Computed values

Within GGA-PBEsol, a Hg-on-Cd substitution (Hg_Cd) (site 2 of 4) in trigonal Cd4Zn2S3Te3 (P3m1) (1/12 substitution) is found to have a substitution energy of 0.78 eV.